First-principles data

TiWO5 (titanium tungsten oxide) (Amm2, orthorhombic), +1.2% biaxial strain in the (001) plane / DFT (PBEsol) / lattice constant a: 3.806 Å / b-axis lattice constant: 3.847 Å / unit-cell parameter c: 12.58 Å / density: 5.622 g/cm3 / mean nearest-neighbour (NN) spacing: 1.896 Å / minimum first-shell distance around W: 1.816 Å